Ga5P4As [#44] was studied in DFT (PBEsol) (remark: without LO-TO splitting), where its highest zone-center phonon frequency equals 379 cm⁻¹.
Within HSE03, PdY [#63] (+1.2% uniaxial strain along [010]) is found to have a volume of 22.6 Å³ per atom.
GaInCu2S4 [#121] was studied in M08-HX, where its calculated band gap equals 4.10 eV.
Within DFT (PBEsol), Al2ZnSnN4 [Pm] is found to have a bulk modulus of 171 GPa.
La2Co4AsP3 [Amm2] was studied in DFT (PBEsol), where its volume equals 15.7 Å³ per atom.
Within r2SCAN+rVV10, AlSiS [#166] (remark: without LO-TO splitting) is found to have a highest zone-center phonon frequency of 526 cm⁻¹.
Within HSE06 hybrid DFT, Y2C3N6 [#12] (-4.5% biaxial strain in the (001) plane, other dimensions held) is found to have a calculated smallest direct gap of 3.676 eV, an energy relative to the unstrained cell of 35.71 meV/atom and a mean in-plane stress, positive in tension of -11.00 GPa.
Within r2SCAN meta-GGA, molybdenum dinitride [#194] (at 5 GPa) is found to have a lattice constant a of 2.898 Å, a lattice constant c of 7.706 Å, a density of 7.345 g/cm³, a mean distance to the nearest neighbour of 1.611 Å, a shortest distance from N to its first shell of neighbours of 1.376 Å and a longest distance from N to its first shell of neighbours of 1.376 Å.
Within DFT (PBEsol), SrPtO3 [Imma] (+1% biaxial strain in the (100) plane) is found to have a lowest optical phonon at the zone centre (negative if imaginary) of 79.01 cm⁻¹.
GaSc2P [#63] (-1% biaxial strain in the (001) plane) was studied in DFT (PBEsol), where its density of states within about 0.2 eV of the Fermi level equals 0.442 states/eV per atom, its energy relative to the unstrained cell equals 1.926 meV/atom and its mean in-plane stress, positive in tension equals -1.732 GPa.
Within r2SCAN meta-GGA, dihafnium sulfide [#194] (+1.2% biaxial strain in the (10-10) plane) is found to have an energy relative to the unstrained cell of 4.646 meV/atom and a mean in-plane stress, positive in tension of 3.077 GPa.
ZnMgSe2 [#166] was studied in DFT (PBEsol), where its elastic constant C33 equals 133.0 GPa, its elastic constant C44 equals 33.10 GPa, its Poisson's ratio (Hill average) equals 0.292, its longitudinal speed of sound in a polycrystal equals 4.750 km/s, its transverse speed of sound in a polycrystal equals 2.574 km/s and its elastic Debye temperature equals 318.6 K.